Task: estimate the harmonic transition-state theory on r²SCAN+rVV10//rev-vdW-DF2 result for the reaction CHNH2* → CHNH* + H* on Mo(111) (remark: the same calculation in rev-vdW-DF2 missed its lab check on barriers).
Answer: lg(k_fwd/s⁻¹) at 200 °C 7.0, lg(k_fwd/s⁻¹) at 300 °C 8.1, lg(k_fwd/s⁻¹) at 400 °C 8.9 and 300 °C reverse rate constant per site at unit coverages, log10(k/s⁻¹) -0.6

Q: What does r²SCAN+rVV10 give for one Pt atom on free-standing graphene with a 21.8° tilt boundary of pentagons and heptagons (where it lands, in a periodic sheet of 96 atoms)?
A: The work function on the adatom side of the sheet is 4.32 eV.

Task: estimate the r2SCAN result for antipolar orthorhombic (Pbca) HfO2 (clamped to the polar phase's (101) plane at +1% biaxial strain, in its own lowest orientation) (remark: not checked against measurements).
Answer: energy relative to the polar o-phase (Pca2_1) film -11.7 meV per formula unit

Task: estimate the PBE0-D3(BJ)/SMD//B3LYP-D4 result for the cleavage of the Ge–Si bond by HF in water for the GeH(SiH3)(OH)-SiH3 cluster model of SiGe (3 additional explicit water molecules, 1 M etchant, associative mechanism) (remark: this method missed its lab check; the change with temperature is unreliable; ωB97M-V's barriers for Ge and SiGe are far above those from measured etch rates).
Answer: log10 k (Eyring, per bond, k in s⁻¹, 80 °C, 1 M etchant) -11.4

Q: What does r2SCAN give for defect complex of N_O and H near the interface of amorphous HfO2 on amorphous InGaZn4O7 (0.5 Å from interface 1 on the amorphous InGaZn4O7 side) (remark: one site in one model; shallow levels aren't counted; the passivant doesn't stay bonded at the defect; a nearby site is lower; a lower state of another sort isn't counted; includes a wider rearrangement of the stack; its depth differs with its charge)?
A: The equilibrium charge state for EF = E_VBM of a-InGaZn4O7 is 4 e and the equilibrium charge state at EF = EC in a-InGaZn4O7 is 0.00 e.

Task: estimate the rev-vdW-DF2 result for 5-atom Pd cluster supported on α-cristobalite SiO2(101) with a single-silanol density of 4.9 nm⁻² (lowest-lying isomer found, unreacted with the support) (remark: the same calculation in r2SCAN+rVV10 missed its lab check; may include a change of the surface itself; a cluster changed between flat and heaped in this method; the flat form isn't level).
Answer: binding energy per atom relative to isolated adatoms (positive = bound) 0.96 eV, E_(N−1) + E1 − EN (adsorbed clusters and isolated adatom) 1.40 eV, E_f/atom, referenced to the bulk metal 1.91 eV and per-atom atomisation energy of the adsorbed cluster into gas-phase atoms, leaving the clean slab 2.11 eV

Q: What does RPBE//rev-vdW-DF2 give for Al(CH3)2Cl2(ads) → Al(CH3)Cl2(ads) + CH3(ads) on mixed-terminated (Al/Sc) Al3Sc(111) (remark: a lower path, on which other bonds change too, may exist; only an estimate, as no saddle converged)?
A: The activation energy from the adsorbed reactant is 1.20 eV.

Q: What does optB88-vdW//rev-vdW-DF2 give for a (113)-oriented surface of TiSi2 (titanium disilicide) (Fddd) (outer planes as cut: Si/Ti/Ti/Si at depths of 0.0/0.2/0.8/1.0 Å, axes: 4.8 × 8.3 × 8.5 Å) (remark: not checked against measurements; the surface reconstructs far from this termination)?
A: The work function Φ is 4.3 eV.
Experiment gives TiSi2 (Fddd) a work function of 3.95 eV.

Task: estimate the PBEsol on r²SCAN+rVV10 geometries result for perovskite BaTiO3 (stress-free, space group R3m, pseudocubic axes a ≤ b ≤ c) (remark: not checked against measurements).
Answer: mean Z*aa(O) -3.00 e, average O Born charge Z* parallel to b -3.00 e and average Born effective charge of O along the c axis -3.00 e

Task: estimate the r²SCAN+rVV10 result for pyridine adsorbed on hydroxylated bixbyite In2O3(111), with 3.4 bridging OH per nm² (adsorbed as the whole molecule, 0.56 per square nanometre).
Answer: distortion energy of the surface on adsorption 0.25 eV, adsorbate contribution to the deformation energy 0.02 eV, interaction energy of the deformed adsorbate and surface -1.45 eV and dispersion component of the adsorption energy from the nonlocal correlation functional -0.45 eV

Task: estimate the r²SCAN-D4//ωB97X-D3(BJ) result for the gas-phase dissociation InCl2(NMe2) → InCl(NMe2) + Cl (remark: not checked against measurements).
Answer: BDE at 0 K 3.59 eV

Task: estimate the ωB97M-V//ωB97X-D3(BJ) result for gaseous Mo(OMe)3⁻ (triplet, anion of: trimethoxomolybdenum) (remark: the singlet is spin-contaminated, so the true gap is probably about twice this).
Answer: singlet–triplet electronic energy gap (ES − ET) 0.39 eV